LDA gives a nanosheet of In2SeS (bilayer, one layer rotated by 180°, Se directly above In) (remark: doubtful) an ionization potential of 6.24 eV. PBE+D3(BJ) gives NbSSe (P-6m2) a lattice parameter along the a axis of 3.358 Å, a lattice parameter c of 23.74 Å, a density of 5.842 g cm⁻³, a mean nearest-neighbour distance of 2.527 Å and an average distance d_avg from Nb to the 6 nearest atoms of 2.528 Å. PET-OMat-S (machine-learned potential) gives HgZnS2 (P63mc) a volume per atom of 23.4 Å^3/atom. PBE gives a nanosheet of HfSTe (bilayer, one layer rotated by 180°, Te directly above Hf) a density of states within about 0.2 eV of the Fermi energy of 0.165 states/eV per atom. PBE+D3(BJ) gives a sheet of MnS2 (remark: not the ground state) an enthalpy of formation of -0.63 eV/atom. PET-OMat-S (machine-learned potential) gives MoWN2 (P-3m1) (1 + 1 superlattice) a bulk modulus B of 350 GPa. LDA predicts that tetragonal Sn2Pb2SeSTe2 (No. 123) (superlattice with 1/1 periodicity) has an enthalpy of formation of -0.34 eV/atom. MACE-MPA-0 (machine-learned potential) gives monoclinic NiCoPt2Fe2Mn2 (No. 6) (superlattice with 1/1 periodicity) a bulk modulus B of 139 GPa.